Computed values

compound, space group, case, theory, remark, result
dinickel boride (Ni2B), "I4/mcm, #140", "(110) top surface, current along [1-11], single crystal with fully diffuse surfaces", r²SCAN + a Boltzmann size-effect model, not checked against measurements; its bulk resistivity comes from a calculation that missed its lab check, "line resistivity at 295 K (5 nm CD, aspect ratio 1) 28.4 μΩ-cm; line resistivity at 295 K (10 nm CD, aspect ratio 1) 18.3 μΩ-cm; line resistivity at 295 K (20 nm CD, aspect ratio 1) 13.3 μΩ-cm"
IGZO (InGaZnO4), "P2/m, #10", "Ag atom occupying a Ga lattice site (AgGa), Ga and Zn ordered in rows, charge -1, spin 1/2, about Cs symmetry, nucleus: Ag with 5 O at 2.09 to 2.23 Å, part of the defect and with the most spin", DD-PBE0 on HSE06 geometries, -, integrated spin magnetization in the atom's Voronoi volume 0.502 electrons
baddeleyite-type hafnia, -, "Mg atom occupying a Hf lattice site (MgHf), net spin 1 μB at charge +1 and 0 μB at charge 0", r²SCAN, the same atoms are lower as another defect; from an extrapolated curve; such values missed their lab check, "relaxation energy in charge state +1, from the equilibrium geometry of charge state 0 0.72 eV; Huang-Rhys parameter for charge state +1, from the relaxed geometry of charge state 0 21"
"methylated a-SiO2 slab modeling SiOCH, bearing 2.8 Si-CH3 groups and 1.4 OH groups per nm²", -, "(dimethylamino)dimethyl(octyl)silane adsorbed, 2.90 nm² cell, gas at 10 Pa", transition-state theory on rev-vdW-DF2//r²SCAN+rVV10, not checked against measurements; one patch of a glass that a learned potential made; the slab may have a lower form, "log₁₀ of the equilibrium fractional surface coverage of the undissociated molecule at 250 °C, reactions excluded -8.0"